[PBEsol] trigonal Sn2CuAg in P-3m1: resistivity times mean free path, ρλ (mean over directions) = 10.18 10⁻¹⁶ Ω m², resistivity times mean free path, ρλ (in the basal plane) = 9.114 10⁻¹⁶ Ω m², resistivity times mean free path, ρλ (along c) = 13.28 10⁻¹⁶ Ω m², Poisson's ratio (Hill average) = 0.336, longitudinal speed of sound in a polycrystal = 3.816 km/s, transverse speed of sound in a polycrystal = 1.896 km/s
[PBEsol] trigonal WHfCN in P3m1: resistivity times mean free path, ρλ (mean over directions) = 15.43 10⁻¹⁶ Ω m², resistivity times mean free path, ρλ (in the basal plane) = 10.77 10⁻¹⁶ Ω m², resistivity times mean free path, ρλ (along c) = 115.9 10⁻¹⁶ Ω m², Poisson's ratio (Hill average) = 0.239, longitudinal speed of sound in a polycrystal = 6.248 km/s, transverse speed of sound in a polycrystal = 3.657 km/s